Simulation summary

## bilayer of α-In2Se3-type Ga2Se3 (fourfold side up) on α-In2Se3-type Ga2Se3 (fourfold side down) sliding from AbBcA BaCcB to AbBcA CbAaC stacking, stacking order: bottom → top, anions: uppercase
r²SCAN+rVV10 results
remark: not checked against measurements; the shear stress is rough
peak shear stress between the layers: 310 MPa

## gas-phase dissociative electron attachment e⁻ + La(iPr-fmd) → La⁻ + iPr-fmd, iPr-fmd: N,N'-diisopropylformamidinato
PBE0-D3(BJ)//ωB97X-D3(BJ) results
remark: not checked against measurements; a ground state's spin is unsure; an atom's spin-orbit lowering may be too small
thermodynamic threshold (T = 0 K): 3.85 eV